[DD-r2SCAN] 4H-SiC, Si–Mg complex (Si_C–Mg_Si), on the quasi-cubic site of C and the quasi-cubic site of Si, net spin 0 μB at charge 0 and 1 μB at charge -1: transition level above valence band (0/-1) = 1.54 eV, transition level below conduction band (0/-1) = 1.96 eV
[r²SCAN] interstitial Pt solute atom in hydrogenated amorphous silicon carbonitride SiCN:H (39% H), averaged over the lowest-energy site in each cell (remark: not checked against measurements; the glass is a bond-switching model; charge or spin leaves the guest in some cells; inside a band): transition level above valence band (+3/+2) = -1.18 eV
[HISS] diamond (C), Be–vacancy pair (V_C–Be_C), μ_tot(q = 0) = 0 μB, μ_tot(q = -1) = 1 μB (remark: this method missed its lab check): transition level above valence band (0/-1) = 2.18 eV, transition level below conduction band (0/-1) = 3.84 eV
[r2SCAN with HSE06 band edges] cubic ordered ZnSe0.25S0.75 (P-43m), C at the S position (C_S), ordered alloy (remark: the host's gap may be too narrow): transition level above valence band (0/-1) = 0.95 eV, transition level below conduction band (0/-1) = 2.08 eV, transition level above valence band (-1/-2) = 1.87 eV, transition level below conduction band (-1/-2) = 1.16 eV
[r2SCAN+rVV10] As_W point defect in suspended monolayer 2H-WS2 (remark: such values missed their lab check): transition level above valence band (+1/0) = 0.04 eV, transition level below conduction band (+1/0) = 1.94 eV, transition level relative to the vacuum level (+1/0) = -5.91 eV, transition level above valence band (0/-1) = 1.06 eV, transition level below conduction band (0/-1) = 0.91 eV, transition level relative to the vacuum level (0/-1) = -4.89 eV
[HSE06] tetragonal TiSrO3, Tc at the Ti position (Tc_Ti), μ_tot(q = +2) = 1 μB, μ_tot(q = +1) = 2 μB (remark: depends on the cell's size; may include a distortion of the host itself): transition level above valence band (+2/+1) = 1.45 eV, transition level below conduction band (+2/+1) = 1.90 eV
[HISS] AlN, vacancy–Mg complex (V_Al–Mg_Al), μ_tot(q = -2) = 2 μB, μ_tot(q = -3) = 1 μB (remark: the pair isn't bound at some charges; this method missed its lab check): transition level above valence band (-2/-3) = 3.40 eV, transition level below conduction band (-2/-3) = 3.22 eV
[DD-r2SCAN] monoclinic HfO2 (P21/c), Ca on Hf's site next to S on O's site, in its lowest form at each charge (remark: not checked against measurements): transition level above valence band (0/-2) = 3.10 eV, pressure coefficient of the transition level's height above the valence band (0/-2) = -21 meV/GPa, pressure coefficient of the transition level's depth below the conduction band (0/-2) = 29 meV/GPa